DFT results

[HSE06] near-interface As_Ga in the pseudomorphic In0.5Ga0.5As/InP(001) heterostructure, In0.5Ga0.5As side of interface 1, depth 8.1 Å, 4 As first neighbours (remark: one site in one model; this method missed its lab check): position of the vertical +2 → +1 level above the top of the valence band of In0.5Ga0.5As = 0.34 eV, reorganization energy in the final charge state, q = +2 → +1 = 0.17 eV, position of the vertical +1 → +2 level above the top of the valence band of In0.5Ga0.5As = 0.01 eV, reorganization energy in the final charge state, q = +1 → +2 = 0.16 eV, mass-weighted displacement ΔQ between charge states +2 and +1 = 2.1 amu^½ Å